First-principles data

According to detailed balance with unit sticking on rev-vdW-DF2, adsorbed MoOI2 on Si-terminated Mo3Si(110) (remark: this method missed its lab check on binding energies) has a log10 of the desorption rate constant in s⁻¹ at 200 °C of -30.5, a log10 of the desorption rate constant in s⁻¹ at 300 °C of -21.8 and a log10 of the desorption rate constant in s⁻¹ at 400 °C of -15.8.

According to detailed balance with unit sticking on RPBE//rev-vdW-DF2, F adatom on Ir(211) (remark: the same calculation in rev-vdW-DF2 missed its lab check on binding energies) has a log10 of the desorption rate constant in s⁻¹ at 200 °C of -25.4, a log10 of the desorption rate constant in s⁻¹ at 300 °C of -18.4 and a log10 of the desorption rate constant in s⁻¹ at 400 °C of -13.6.

According to detailed balance with unit sticking on optB88-vdW//rev-vdW-DF2, CH2CCH2 adsorbed on Ru(0001) (remark: the same calculation in rev-vdW-DF2 missed its lab check on binding energies) has a log10 of the desorption rate constant in s⁻¹ at 200 °C of -8.0, a log10 of the desorption rate constant in s⁻¹ at 300 °C of -3.6 and a log10 of the desorption rate constant in s⁻¹ at 400 °C of -0.5.

According to detailed balance with unit sticking on r2SCAN+rVV10//rev-vdW-DF2, SiF3I adsorbed on Si-terminated PtSi(011) (axes b < a < c) (remark: the same calculation in rev-vdW-DF2 missed its lab check on binding energies) has a log10 of the desorption rate constant in s⁻¹ at 200 °C of 12.5, a log10 of the desorption rate constant in s⁻¹ at 300 °C of 13.1 and a log10 of the desorption rate constant in s⁻¹ at 400 °C of 13.4.

According to detailed balance with unit sticking on r2SCAN+rVV10//rev-vdW-DF2, BHCl2 adsorbed on Mo(321) (remark: the same calculation in rev-vdW-DF2 missed its lab check on binding energies; some starts fell apart, so it may be short-lived) has a log10 of the desorption rate constant in s⁻¹ at 200 °C of -12.1, a log10 of the desorption rate constant in s⁻¹ at 300 °C of -7.0 and a log10 of the desorption rate constant in s⁻¹ at 400 °C of -3.5.

According to detailed balance with unit sticking on r2SCAN+rVV10//rev-vdW-DF2, adsorbed AlH(CH3)2 on Al-terminated RuAl(100) (remark: the same calculation in rev-vdW-DF2 missed its lab check on binding energies) has a log10 of the desorption rate constant in s⁻¹ at 200 °C of -4.4, a log10 of the desorption rate constant in s⁻¹ at 300 °C of -0.4 and a log10 of the desorption rate constant in s⁻¹ at 400 °C of 2.3.

At the detailed balance with unit sticking on RPBE//rev-vdW-DF2 level, AlH2(hfac)/Rh(111) (hfac: hexafluoroacetylacetonate) (remark: the same calculation in rev-vdW-DF2 missed its lab check on binding energies; some starts fell apart, so it may be short-lived) shows a log10 of the desorption rate constant in s⁻¹ at 200 °C of 11.3, a log10 of the desorption rate constant in s⁻¹ at 300 °C of 12.8 and a log10 of the desorption rate constant in s⁻¹ at 400 °C of 13.7.

At the detailed balance with unit sticking on rev-vdW-DF2 level, O2 adsorbed on Si-terminated ZrSi2(021) (axes c < a < b) (remark: this method missed its lab check on binding energies; some starts fell apart, so it may be short-lived) shows a log10 of the desorption rate constant in s⁻¹ at 200 °C of -14.1, a log10 of the desorption rate constant in s⁻¹ at 300 °C of -8.8 and a log10 of the desorption rate constant in s⁻¹ at 400 °C of -5.1.